Calculated properties

At the HSE06+D3(BJ) level, PN2Cl5 [P1] (remark: doubtful) shows a CBM effective mass of 2.74 m_0.
At the r2SCAN level, ordered Li0.2K0.4Rb0.4F [C2/m] shows a CBM effective mass of 0.56 m_0.
According to PBEsol, CdBeSSe [P3m1] has a CBM effective mass of 0.18 m_0.
According to TM, the silver vanadium telluride Ag3VTe4 [P-43m] (remark: doubtful) has a CBM effective mass of 1.83 m_0.
At the SCAN+rVV10 level, Li3PSe4 [P-43m] shows a CBM effective mass of 0.67 m_0.
At the r2SCAN level, the gallium lutetium aluminum sulfide Ga2LuAlS6 [R3] shows a CBM effective mass of 0.26 m_0.
According to PBEsol, Li3PSSe3 [Cm] has a CBM effective mass of 1.20 m_0.
At the mBEEF level, ZnSiN2 [R-3m] shows a CBM effective mass of 0.43 m_0.
According to PBEsol, FrKBr2 [R-3m] has a CBM effective mass of 0.34 m_0.
According to LDA, PbGe2F6 [C2/m] has a CBM effective mass of 0.67 m_0.
At the r2SCAN level, K3MgZnBiO6 [C2] shows a CBM effective mass of 0.48 m_0.
At the GAM level, Ga2SiS [I-42d] shows a CBM effective mass of 0.12 m_0.
At the EV93 level, the beryllium ruthenium hydride Be2RuH6 [Fm-3m] shows a CBM effective mass of 0.71 m_0.
At the PBEsol level, NaIBr2 [R-3m] shows a CBM effective mass of 0.40 m_0.
At the WC level, the indium rhodium fluoride InRhF6 [R-3] shows a CBM effective mass of 2.33 m_0.
At the PBEsol level, BaSrSc2Te6 [Cm] (remark: doubtful) shows a CBM effective mass of 0.92 m_0.
According to r2SCAN+D3(BJ)-ATM, the rubidium magnesium indium bromide RbMgInBr6 [P312] has a CBM effective mass of 0.66 m_0.
At the r2SCAN level, Ba3CdN2O [P4/mmm] shows a CBM effective mass of 0.52 m_0.
At the r2SCAN level, Mg2CdZnSe3S [Cm] shows a CBM effective mass of 0.18 m_0.
According to HSE06, the magnesium mercury zinc selenide MgHg2Zn3Se6 [P3m1] has a CBM effective mass of 0.10 m_0.
At the r2SCAN+D3(BJ) level, ordered BeSiAs1.5P0.5 [C2] shows a CBM effective mass of 0.39 m_0.
At the r2SCAN level, CaSiTeO6 [P312] shows a CBM effective mass of 0.56 m_0.
At the PBEsol level, AuInAt4 [I-4] shows a CBM effective mass of 0.11 m_0.
According to PBEsol, LiCa2NTe [P4/mmm] (remark: doubtful: the gap is so narrow that the bands may be inverted) has a CBM effective mass of 0.23 m_0.
At the r2SCAN+D4 level, BaSrBiSbO6 [Cm] shows a CBM effective mass of 0.39 m_0.
According to HSE06, Pb4CdTe5 [I4/m] has a CBM effective mass of 0.17 m_0.
According to SCAN+rVV10, ScAuO3 [Cmmm] has a CBM effective mass of 3.28 m_0.
At the r2SCAN+rVV10 level, ordered Ga0.75Al0.25As0.5Sb0.5 [Pmm2] shows a CBM effective mass of 0.13 m_0.
At the r2SCAN level, ordered In0.5Ga0.25Al0.25S [I-4] shows a CBM effective mass of 0.41 m_0.
At the HSE06 level, Fr2CdH4 [I4/mmm] shows a CBM effective mass of 0.31 m_0.
At the PBEsol level, Ca6GeO8 [Fm-3m] shows a CBM effective mass of 0.41 m_0.
At the r2SCAN level, ordered Mg0.4Cd0.6S0.8Se0.2 [Imm2] shows a CBM effective mass of 0.21 m_0.